DFT results

RPBE//r2SCAN+rVV10 run on α-cristobalite SiO2(101) at a hydroxyl coverage of 4.9 nm⁻² (one OH per silanol Si), reaction O-H* + SiMe(NMe2)3 → O-SiMe(NMe2)2* + HNMe2 (first ligand exchange), 1.63 nm² cell (remark: not checked against measurements) finished: pre-reaction adsorption energy (negative = energetically favorable) = 0.14 eV, ΔE_rxn (separated reactants → separated products) = -0.63 eV, energy of the separated products relative to the separated reactants for the best site identified = -0.75 eV, reaction energy from isolated reactants to adsorbed products (before desorption) = -0.42 eV, ΔE for desorption of the volatile product = -0.21 eV